Calculated properties

At the r2SCAN level, Sc₂SeS₂ (Immm) shows a specific heat c_v at 298 K of 0.488 J/g·K.
According to r²SCAN+rVV10, niobium(IV) bromide (NbBr₄) (C2/m) has a specific heat c_v at 298 K of 0.289 J/g·K.
At the r²SCAN+rVV10 level, ordered In₀.₈₇₅Al₀.₁₂₅P (F4̄3m) shows a specific heat c_v at 298 K of 0.330 J/g·K.
At the r²SCAN+rVV10 level, Pd3V2S8 (P-3m1) shows a specific heat c_v at 298 K of 0.415 J/g·K.
According to r2SCAN, Sr3CaCu2O6 (Cm) has a specific heat c_v at 298 K of 0.484 J/g·K.
According to r2SCAN, scandium sesquiselenide (Sc₂Se₃) (R3̄) has a specific heat c_v at 298 K of 0.360 J/g·K.
At the r²SCAN+rVV10 level, CsEuAsS₃ (P2₁/c) shows a specific heat c_v at 298 K of 0.308 J/g·K.
According to r²SCAN+U, Mg2MnSbO6 (P1) has a specific heat c_v at 298 K of 0.571 J/g·K.
According to r²SCAN+U, SrMoF₆ (P1̄) has a specific heat c_v at 298 K of 0.566 J/g·K.
According to r2SCAN, PbLa₃VO₈ (Cmcm) has a specific heat c_v at 298 K of 0.329 J/g·K.
At the r²SCAN+U level, maricite-type sodium iron(II) phosphate shows a specific heat c_v at 298 K of 0.702 J/g·K.
According to r2SCAN, yttrium aluminum monoclinic (Y₄Al₂O₉) (P2₁/c) has a specific heat c_v at 298 K of 0.505 J/g·K.